Computed values

According to r²SCAN, a-InGaZnO (In:Ga:Zn = 1:1:2) with one O atom replaced by N (at an O site originally bonded to In at 2.04 Å, Zn at 2.07 Å, Zn at 2.10 Å, In at 2.17 Å, Fermi level at the conduction band minimum, against ½N2 and ½O2) (remark: a learned potential made the glass; not checked against measurements, and a related check on crystals missed; a single hole may be bound too weakly; one site in one model) has an E_f (q = 0) of 4.51 eV.